Crystal	Symmetry	System	Theory	Remark	Result
AlZrHf<sub>2</sub>	Pmm2	(010) in-plane biaxial strain of +1.6%, no out-of-plane cell relaxation	PBEsol	-	mean distance to the nearest neighbour 3.037 Å; shortest distance from Zr to its first shell of neighbours 3.041 Å; longest distance from Zr to its first shell of neighbours 3.172 Å
γ-CuTi	P4/nmm	ε = +1.5% along [110], all other strain components zero	r²SCAN	-	mean distance to the nearest neighbour 2.583 Å; shortest distance from Ti to its first shell of neighbours 2.625 Å; longest distance from Ti to its first shell of neighbours 3.151 Å
In<sub>2</sub>GeSiO<sub>7</sub>	Cm	(001) in-plane biaxial strain of +3.6%, no out-of-plane cell relaxation	PBE	-	mean distance to the nearest neighbour 1.802 Å; shortest distance from Ge to its first shell of neighbours 1.761 Å; longest distance from Ge to its first shell of neighbours 1.793 Å
monoclinic HfNbO4	Pc	constrained to the HfVO4 lattice	PBE	-	mean distance to the nearest neighbour 2.023 Å; mean distance from the Nb site to its 5 nearest neighbours 2.034 Å
Y<sub>2</sub>O<sub>3</sub> (yttrium(III) oxide)	Pbcn	fixed In<sub>2</sub>O<sub>3</sub> cell	PBE	-	mean distance to the nearest neighbour 2.174 Å; mean distance from the Y site to its 6 nearest neighbours 2.229 Å
ZnS	P3m1	-3% biaxial strain in the (0001) plane, other dimensions held	PBEsol	-	mean distance to the nearest neighbour 2.273 Å; shortest distance from Zn to its first shell of neighbours 2.272 Å; longest distance from Zn to its first shell of neighbours 2.284 Å
TaWAl6	P-6m2	on the lattice of TaWCu6	PBEsol	-	mean distance to the nearest neighbour 2.575 Å; mean distance from the Al site to its 12 nearest neighbours 2.626 Å
TaWMo<sub>2</sub>P<sub>4</sub>	Amm2, #38	ε<sub>biax</sub> = +2% in the (001) plane, all other strains zero	r²SCAN	-	mean distance to the nearest neighbour 2.496 Å; shortest distance from P to its first shell of neighbours 2.484 Å; longest distance from P to its first shell of neighbours 2.544 Å
KCuNbN2	P-4m2	+1.6% biaxial strain in the (100) plane, other dimensions held	PBEsol	-	mean distance to the nearest neighbour 2.224 Å; shortest distance from K to its first shell of neighbours 2.899 Å; longest distance from K to its first shell of neighbours 3.168 Å
GeScGaSe<sub>4</sub>	I-4m2	fixed GeScSbSe<sub>4</sub> cell	PBEsol	-	mean distance to the nearest neighbour 2.695 Å; mean distance from the Ga site to its 6 nearest neighbours 2.747 Å
CoAgK<sub>2</sub>F<sub>6</sub>	Fm-3m	(001) in-plane biaxial strain of +1%	PBE	doubtful: the cells may differ in a second way, such as a distortion that only some of them made, so their differences needn't come from the stated change	mean distance to the nearest neighbour 2.204 Å; shortest distance from Ag to its first shell of neighbours 2.259 Å; longest distance from Ag to its first shell of neighbours 2.377 Å; strain normal to the (001) plane -0.855 %
Pd<sub>5</sub>La	P6/mmm	fixed LaCo<sub>5</sub> cell	PBE	-	mean distance to the nearest neighbour 2.530 Å; mean distance from the Pd site to its first shell of neighbours 2.476 Å
PdBe	Pm-3m	fixed BeCo cell	PBEsol	-	mean distance to the nearest neighbour 2.231 Å; mean distance from the Pd site to its 8 nearest neighbours 2.231 Å
BSb	-	sheet, +2.4% biaxial strain in its plane	PBE	-	mean distance to the nearest neighbour 2.205 Å; height between the outermost atoms 0.000 Å; shortest distance from B to its first shell of neighbours 2.205 Å; longest distance from B to its first shell of neighbours 2.205 Å
ordered W<sub>0.5</sub>Mo<sub>0.5</sub>O<sub>3</sub>	P2<sub>1</sub>	(001) in-plane biaxial strain of -3%, no out-of-plane cell relaxation	r²SCAN	-	mean distance to the nearest neighbour 1.777 Å; shortest distance from W to its first shell of neighbours 1.784 Å; longest distance from W to its first shell of neighbours 2.049 Å
A15 trivanadium silicide	Pm-3n	fixed V<sub>3</sub>Ge cell	r²SCAN	-	mean distance to the nearest neighbour 2.438 Å; mean distance from the Si site to its 12 nearest neighbours 2.647 Å
Zr<sub>2</sub>BaPbO<sub>6</sub>	P4/mmm	ε = +2% along [100], all other strain components zero	r²SCAN	-	mean distance to the nearest neighbour 2.269 Å; shortest distance from Zr to its first shell of neighbours 2.069 Å; longest distance from Zr to its first shell of neighbours 2.134 Å
SnGeBi<sub>4</sub>S<sub>8</sub>	-	2D sheet	PBE	-	mean distance to the nearest neighbour 2.720 Å; height between the outermost atoms 10.46 Å; lattice constant a 4.008 Å; lattice constant b 6.940 Å; mean distance from the S site to its first shell of neighbours 2.913 Å
MoReNa<sub>2</sub>O<sub>6</sub>	R-3	+3.6% [1-100]/[0001] shear strain	PBE	-	mean distance to the nearest neighbour 2.073 Å; shortest distance from Re to its first shell of neighbours 1.923 Å; longest distance from Re to its first shell of neighbours 1.961 Å
BeCd3S2Se2	P3m1	+1% biaxial strain in the (11-20) plane, other dimensions held	PBEsol	-	mean distance to the nearest neighbour 2.420 Å; shortest distance from S to its first shell of neighbours 2.084 Å; longest distance from S to its first shell of neighbours 2.528 Å
RhFe<sub>3</sub>N	Pm-3m	(111) in-plane biaxial strain of +1.6%, no out-of-plane cell relaxation	LDA	-	mean distance to the nearest neighbour 2.029 Å; shortest distance from Rh to its first shell of neighbours 2.640 Å; longest distance from Rh to its first shell of neighbours 2.667 Å
tetragonal GeBiSbTe4	I-4m2	constrained to the SnBiSbTe4 lattice	r²SCAN	-	mean distance to the nearest neighbour 3.074 Å; mean distance from the Ge site to its 6 nearest neighbours 3.098 Å
HfSeTe	-	2D sheet, isotropic in-plane strain of +6%	PBEsol	-	mean distance to the nearest neighbour 2.766 Å; height between the outermost atoms 3.125 Å; shortest distance from Se to its first shell of neighbours 2.693 Å; longest distance from Se to its first shell of neighbours 2.693 Å
InGa3O6	Cm	-3% biaxial strain in the (010) plane, other dimensions held	PBE	-	mean distance to the nearest neighbour 1.879 Å; shortest distance from Ga to its first shell of neighbours 1.823 Å; longest distance from Ga to its first shell of neighbours 2.106 Å
NiCoMn<sub>2</sub>P<sub>2</sub>	P2<sub>1</sub>/m	+3% [001]/[010] shear strain	PBEsol	-	mean distance to the nearest neighbour 2.218 Å; shortest distance from Ni to its first shell of neighbours 2.171 Å; longest distance from Ni to its first shell of neighbours 2.734 Å
ZnAgF<sub>3</sub>	Pnma	fixed NaZnF<sub>3</sub> cell	r²SCAN	-	mean distance to the nearest neighbour 2.059 Å; mean distance from the Ag site to its 8 nearest neighbours 2.521 Å
L12 Pd<sub>3</sub>Ni	-	fixed Al<sub>3</sub>Ni cell	PBE	-	mean distance to the nearest neighbour 2.719 Å; mean distance from the Pd site to its 12 nearest neighbours 2.719 Å
ordered Mg<sub>0.5</sub>Zn<sub>0.5</sub>O	Pmn2<sub>1</sub>	(001) in-plane biaxial strain of +1%, no out-of-plane cell relaxation	PBEsol	-	mean distance to the nearest neighbour 1.962 Å; shortest distance from O to its first shell of neighbours 1.960 Å; longest distance from O to its first shell of neighbours 2.042 Å
Ta<sub>4</sub>GeC<sub>3</sub>	P-43m	fixed Ti<sub>4</sub>GeC<sub>3</sub> cell	PBE	-	mean distance to the nearest neighbour 2.122 Å; mean distance from the Ta site to its 3 nearest neighbours 2.070 Å
ReWS<sub>4</sub>	-	2D sheet	PBE	-	mean distance to the nearest neighbour 2.400 Å; height between the outermost atoms 3.272 Å; lattice constant a 3.154 Å; lattice constant b 5.545 Å; mean distance from the W site to its 6 nearest neighbours 2.428 Å
Y<sub>2</sub>Ca<sub>2</sub>CAs<sub>2</sub>	P-6m2	+4.5% [0001]/[1-100] shear strain	PBEsol	-	mean distance to the nearest neighbour 2.638 Å; shortest distance from Ca to its first shell of neighbours 2.529 Å; longest distance from Ca to its first shell of neighbours 2.530 Å
MoTaS<sub>4</sub>	-	2D sheet, isotropic in-plane strain of +1.6%	PBEsol	-	mean distance to the nearest neighbour 2.425 Å; height between the outermost atoms 3.082 Å; shortest distance from S to its first shell of neighbours 2.420 Å; longest distance from S to its first shell of neighbours 2.465 Å